Computed values

free-standing rhombohedral (R3) HfO2(111) slab with 5 cation layers, indices based on a 5.1 × 5.1 × 5.1 Å cell, 1 HF uptake on each face per 44 Å² cell, faces named relative to the as-cut polar direction
functional: r2SCAN on r2SCAN+rVV10 geometries
remark: not checked against measurements; the film left that phase as it relaxed, and what it became depends on the search; rough, as the bare film leaves this phase
total-energy change on adsorption per HF added to the pristine slab (negative if stabilizing): -2.182 eV

Pbcn ZrO2 (100) slab in vacuum (6 cation layers), hkl in the 5.0 × 5.6 × 5.2 Å cell setting, NH-for-O substitution at 1 per 29 Å² on each face
functional: one-shot HSE06 on r2SCAN+rVV10 orbitals and geometries
remark: not checked against measurements; the Pbcn crystal isn't quite a minimum; the bare film is only metastable; it may have no barrier to the lower form; only metastable
reaction energy relative to the bare film per O replaced by NH, with NH3 consumed and H2O released (negative if favorable): 0.749 eV

slab model of the orthorhombic Pca21 Hf0.5Zr0.5O2 (001) surface (free-standing, 6 cation layers), [001] polar axis, layer-by-layer Hf/Zr ordering, NH3 adsorption on both faces (1 per face per 26 Å²), faces assigned by as-cut polarity
functional: PBEsol on r2SCAN+rVV10 geometries
remark: not checked against measurements; the film left that phase as it relaxed, and what it became depends on the search; rough, as the bare film leaves this phase
total-energy change on adsorption per NH3 added to the pristine slab (negative if stabilizing): -1.094 eV